Computed values

At the DFT-r2SCAN level, Cu2RhSeS2 in C2/m shows a reflectance (450 nm) of 41 %, a reflectance (550 nm) of 45 %, a reflectance (633 nm) of 43 % and a reflectance (650 nm) of 43 %.

At the DFT-r2SCAN level, Mg8AgAu2 in C2/m shows a mean Bader basin volume (Mg) of 9.4 Å³, a mean Bader basin volume (Ag) of 51.1 Å³ and a mean Bader basin volume (Au) of 51.7 Å³.

According to DFT-r2SCAN, Ni7PtSi8 in P-1 has an elastic constant (C24) of 0.7 GPa, an elastic constant (C25) of 0.8 GPa, an elastic constant (C26) of 5.0 GPa, an elastic constant (C34) of -1.5 GPa, an elastic constant (C35) of 0.6 GPa and an elastic constant (C36) of 10.7 GPa.

According to DFT-r2SCAN, Tb2Pd2In in P4/mbm has a permittivity at 633 nm (ε1) of -1.7 and a permittivity at 633 nm (ε2) of 14.

At the DFT-r2SCAN level, Ta6CrPt in I4/mmm shows a unscreened plasma energy of free electrons of 4.51 eV, a least unscreened plasma energy over polarisations of 3.74 eV, a lowest plasmon of 21.65 eV, a plasmonic quality −ε1/ε2 at 633 nm of 0.31, a sunlight absorbed by an opaque piece of 35 % and a daylight through a 10 nm film of 21 %.

According to r2SCAN shifted to the HSE06 gap with spin–orbit coupling, Ba2BiTaO6 in C2/m has an onset of direct absorption at 1 per μm of 3.05 eV, a theoretical onset above band gap of 0.09 eV, an onset of direct absorption at 10 per μm of 3.63 eV, a direct absorption at 589 nm of 0.00 per μm and an efficiency of an ideal solar cell 0.5 μm thick by direct absorption of 3.9 %.

According to r2SCAN+rVV10, NaBaYCl6 in P-31c has a volume of 30.4 Å³/atom.

At the DFT-r2SCAN level, La5ScMg4 in P4/mmm shows an electrons per atom (filled shells, La 5d) of 2.7, a band centre from the Fermi level (filled shells, La 5d) of -1.09 eV, an electrons per atom (filled shells, La 4f) of 0.1, a band centre from the Fermi level (filled shells, La 4f) of -0.61 eV, an electrons per atom (filled shells, Sc 3d) of 1.5 and a band centre from the Fermi level (filled shells, Sc 3d) of -0.81 eV.

At the DFT-r2SCAN level, MgPd8Sb2 in Immm shows an elastic constant (C11) of 195 GPa, an elastic constant (C12) of 129 GPa, an elastic constant (C13) of 129 GPa, an elastic constant (C22) of 186 GPa, an elastic constant (C23) of 115 GPa and an elastic constant (C33) of 169 GPa.

According to r2SCAN+U+rVV10, CdMnCl6 in R-3m has a hole mass (in the ab plane) of 4.2 m_e and a hole mass (along c) of 2.7 m_e.

According to DFT-r2SCAN, ScTi2Pt3 in P2/m has a states at the Fermi level per eV per atom of its element (Sc 3d) of 0.42, a states at the Fermi level per eV per atom of its element (Ti 3d) of 1.00 and a states at the Fermi level per eV per atom of its element (Pt 5d) of 0.18.

According to DFT-r2SCAN, Ca3Pd2In2 in Pbcm has a volume of 25.1 Å³/atom.

According to DFT-r2SCAN, Sc2Ni2Zn3 in C2/m has a states at the Fermi level of 0.55 per eV per atom.

At the DFT-r2SCAN level, Mg3Rh2IrSn3 in P-62m shows a field gradient Vzz (Mg) of -1.44 ×10²¹ V/m², a field gradient's asymmetry (Mg) of 0.17, a quadrupole coupling size (Mg) of 6.95 MHz, a highest NQR line (Mg) of 2.07 MHz, a field gradient Vzz (Rh) of 4.65 ×10²¹ V/m² and a field gradient's asymmetry (Rh) of 0.00.

According to DFT-r2SCAN, Ta2VB6 in P6/mmm has a states at Fermi level with spin-orbit coupling of 0.33 per eV per atom and a cohesive energy with spin-orbit coupling of 7.02 eV/atom.

At the DFT-r2SCAN level, DyZn2 in Imma shows a width of hyperbolic range of 0.00 eV and a mean interband ε2 from 800 to 2500 nm of 38.